Crystal  Space group  Functional  Remark  Result
SrLa₂Ni₄Ga₂  C2/m  r2SCAN  metallic, and in good metals electrons carry most of the heat  bulk over shear modulus 3.20; longitudinal sound speed 4.00 km/s; transverse sound speed 1.88 km/s; mean sound speed 2.11 km/s; Debye temperature 232 K; minimum lattice thermal conductivity 0.59 W/(m K)
MgZnBr₄  C2/m  HSE06  -  calculated band gap 4.64 eV